Within HSEsol, Bi$_{2}$TeO$_{6}$ (space group P2$_{1}$2$_{1}$2$_{1}$) is found to have a magnetic moment of 0.00 μB/atom.
Within derived from HSE06, and from the study of a defect (r2SCAN, against HSE06's band edges), a Ca substitutional on Dy in Pr$_{6}$Dy$_{9}$H$_{4}$O$_{15}$F$_{11}$ (space group Cm) (remark: 4f levels left out) is found to have a distance of the dopant's acceptor level from the nearer band edge of 2.68 eV.
Within r2SCANh, Bi$_{12}$In$_{19}$IrO$_{48}$ (space group R$\bar{3}$) is found to have a formation energy of -1.49 eV/atom.
RbY$_{2}$ThO$_{2}$N$_{2}$ (space group R$\bar{3}$m) was studied in r2SCAN+rVV10, where its formation energy equals -2.43 eV/atom.
Within r²SCAN, Ag$_{3}$Mg$_{2}$TaO$_{6}$ (space group P6$_{3}$/mcm) is found to have a volume of 12.8 Å³/atom.
Ca$_{7}$Ta$_{8}$O$_{27}$ (space group R3m) was studied in HSE06, where its volume equals 13.5 Å³/atom.
InTi$_{8}$Sn$_{7}$F$_{48}$ (space group P4/mmm) was studied in r²SCAN, where its volume equals 19.3 Å³/atom.
Within r²SCAN, Ti$_{9}$Si$_{12}$Se$_{2}$S (space group F222) is found to have a magnetic moment of 0.00 μB/atom.
Within r²SCAN, Ti36N43 (space group R3) is found to have a bulk modulus of 235 GPa.
Nb$_{20}$Co$_{3}$Pt$_{6}$Al (space group P2/m) was studied in r²SCAN, where its largest atomic moment equals 1.56 μB and its lead of parallel spins over the best other order equals -13 meV per magnetic atom.
Within r²SCAN, Mg$_{9}$In$_{14}$GeS$_{32}$ (space group Cmm2) is found to have a magnetic moment of 0.00 μB/atom.
LaO (space group P-3m1) was studied in r2SCAN+rVV10, where its density equals 6.97 g/cm³, its energy above competing phases equals 74 meV/atom, its cohesive energy equals 6.60 eV/atom and its states at Fermi level equals 0.28 per eV per atom.